- H-terminated Si(111) with one H per top-layer Si atom, etch step (*Si)GeHCl2 → *SiCl + GeHCl(g) (GeHCl leaving), 1.15 nm² cell: rev-vdW-DF2//r2SCAN+rVV10 (remark: not checked against measurements) reaction energy (to the adsorbed products, before desorption) 0.73 eV
- H-passivated Ge(100)-2×1 with each dimer atom bonded to one H, reaction SiH4 → SiH3* + H*, 1.28 nm² cell: optB88-vdW//r2SCAN+rVV10 (remark: not checked against measurements) reaction energy (from the separated reactants to the adsorbed products) -0.16 eV
- reaction Ti(N(CH3)2)2(NH3)Cl* → Ti(N(CH3)2)2Cl* + NH3* on N/Ti-terminated TiN(100): optB88-vdW//rev-vdW-DF2 (remark: this method puts whole depositions too far uphill) reaction energy (each species adsorbed separately) 0.03 eV
- reaction AlCl* + H* → Al* + HCl* on Al/Co-terminated CoAl(110): RPBE//rev-vdW-DF2 (remark: this method puts whole depositions too far uphill) reaction energy (each species adsorbed separately) 2.55 eV
- Nb(110) whose terrace holds 3.3 F atoms per nm², etch step *NbF4 + *F → NbF5(g) (the Nb is an adatom, and takes F from the terrace), 1.23 nm² cell: RPBE//r2SCAN+rVV10 (remark: not checked against measurements) reaction energy (to the separated products) 1.88 eV, reaction energy (to the adsorbed products, before desorption) 0.85 eV, desorption energy of the gaseous product 1.03 eV
- N–O bond cleavage in adsorbed NO, leaving N* and O*, on Al$_3$Ti(110) with Al termination: RPBE//rev-vdW-DF2 (remark: not checked against measurements) reaction energy (each species adsorbed separately) -3.47 eV
- bare Cu(111), reaction [C4H9S]* + HfCp(NMe2)3 → NMe2* + [C4H9S]Hf(C5H5)(NMe2)2* (HfCp(NMe2)3 = (cyclopentadienyl)tris(dimethylamido)hafnium) at a full inhibitor layer of diethyl sulfide (bound by Et2S → C4H9S* + ½ H2; 2.7 per nm²), less one molecule per cell,, 1.48 nm² cell: rev-vdW-DF2//r2SCAN+rVV10 (remark: not checked against measurements) reaction energy (from the separated reactants to the adsorbed products) 0.57 eV
- surface decomposition of HCN* to CH* + N* on the Si termination of TaSi$_2$(10-12): rev-vdW-DF2 (remark: not checked against measurements; the surface itself rearranges) reaction energy (each species adsorbed separately) -0.96 eV